Formula	System	Functional	Remark	Result
clean (0001) facet of Ru	reaction Ru(tmm)(CO)3 → Ru(tmm)(CO)2* + CO* (Ru(tmm)(CO)3 = tricarbonyl(trimethylenemethane)ruthenium) at a full inhibitor layer of butylsilane (bound by SiH3(nBu) → SiC4H10* + H2; 6.3 per nm²), less one molecule per cell,, surface cell area 1.57 nm², p = 10 Pa	transition-state theory on rev-vdW-DF2//r2SCAN+rVV10	not checked against measurements; a higher saddle may lie on the way; a spectator ligand has slipped on or left its metal; from a constrained structure, not a true saddle; other bonds change too; the inhibitors move aside, over an unknown barrier; the product can fall back, so it assumes a further step that takes 1 s; the reference layer relaxed to a lower form; with estimated vibrations	log10 of the net rate per site in s⁻¹ at 150 °C, ignoring competing reactions -41.8; log10 of the net rate per site in s⁻¹ at 250 °C, ignoring competing reactions -36.5; log10 of the net rate per site in s⁻¹ at 350 °C, ignoring competing reactions -32.9
clean (100) surface of TiN	reaction Mo(cht)(CO)3 → C10H7MoO3* + H* (by C-H scission, on the surface's metal atoms; Mo(cht)(CO)3 = tricarbonyl(cycloheptatriene)molybdenum) at a full inhibitor layer of trimethoxy(propyl)silane (bound by Si(nPr)(OMe)3 → SiC5H13O2* + CH3O*; 1.7 per nm²), less one molecule per cell,, surface cell area 1.78 nm², p = 10 Pa	transition-state theory on r2SCAN+rVV10	not checked against measurements; from a constrained structure, not a true saddle; with estimated vibrations	log10(A / s⁻¹) for the reaction from the adsorbed state at 250 °C 13.1; common logarithm of the forward reaction rate coefficient (per second, from the adsorbed state) at 250 °C -5.1
clean (100) facet of Cu	reaction Hf(NMe2)4 → C8H23HfN4* + H* (by C-H scission; Hf(NMe2)4 = tetrakis(dimethylamido)hafnium) at a full inhibitor layer of aniline (bound by aniline → C6H6N* + ½ H2; 3.9 per nm²), less one molecule per cell,, surface cell area 1.01 nm², p = 10 Pa	transition-state theory on rev-vdW-DF2//r2SCAN+rVV10	not checked against measurements; from a constrained structure, not a true saddle; the inhibitors move aside, over an unknown barrier; with estimated vibrations	E_a(from adsorbed state, 250 °C) in the Arrhenius rate law 1.30 eV; common logarithm of the forward reaction rate coefficient (per second, from the adsorbed state) at 250 °C -2.6; lg of the reactive collision probability at the surface at 250 °C -13.8
a-HfO2 with a surface OH coverage of 6.7 per nm²	H2O adsorbed on a full inhibitor layer of iodoethane (bound by EtI → C2H5* + I*; 1.7 per nm²), in-plane cell area 1.19 nm²	transition-state theory on r2SCAN+rVV10	this method missed its lab check on layers' densities and losses; one patch of a glass that a learned potential made	E_a(molecular desorption, 250 °C) in the Arrhenius rate law 0.77 eV; lg(A/s⁻¹) for desorption of the undissociated molecule, T = 250 °C 16.2; lg(k_des/s⁻¹), molecular desorption, T = 150 °C 6.9; lg(k_des/s⁻¹), molecular desorption, T = 250 °C 8.7; lg(k_des/s⁻¹), molecular desorption, T = 350 °C 9.9; lg(k_des/s⁻¹), molecular desorption, T = 450 °C 10.7
clean (110) facet of W	bis(cyclopentadienyl)dihydridomolybdenum adsorbed on a full inhibitor layer of butanethiol (bound by BuSH → C4H9S* + ½ H2; 6.1 per nm²), less one molecule per cell,, in-plane cell area 1.48 nm²	r2SCAN+rVV10	not checked against measurements; the reference layer relaxed to a lower form	non-dissociative adsorption energy (negative if bound) -0.57 eV
amorphous SiO2 with 4.1 OH per nm²	reaction O-H* + HfCl4 → O-HfCl3* + HCl at a full inhibitor layer of (tert-butyl)(dimethylamino)dimethylsilane (bound by SiMe2(tBu)(NMe2) + H* → SiC6H15* + C2H7N; 2.1 per nm²), less one molecule per cell,, 1.45 nm² cell	r2SCAN+rVV10	not checked against measurements; one patch of a glass that a learned potential made; the slab has a lower form	E_TS relative to the separated reactants -0.61 eV; transition-state energy relative to the adsorbed state 0.55 eV; shift of the transition-state energy by the inhibitor, inhibited less uninhibited surface, each at its best site 0.12 eV; reaction energy before product desorption, relative to the separated reactants -0.74 eV; ΔE, separated reactants → separated products -0.46 eV